Calculated properties

DFT-r2SCAN run on La4Tl2O (I4/mmm) finished: energy of formation = -1.21 eV per atom